First-principles data

SnPtS₂SeTe [#6] ((2,2) superlattice) was studied in DFT-PBEsol, where its average nearest-neighbor distance around Pt (CN = 6) equals 2.498 Å and its average nearest-neighbor distance around Sn (CN = 6) equals 2.698 Å.